Computed values

CaCd$_7$O$_8$ (space group P3m1, trigonal); r2SCAN (remark: doubtful); static dielectric constant 10.3